Calculated properties

1. monoclinic tungsten diarsenide (C2/m, #12), (010) facet, 9.9 Å film: hybrid DFT (HSE06) (remark: doubtful: it includes the strain energy of another functional's geometry) surface energy 1.5 J/m2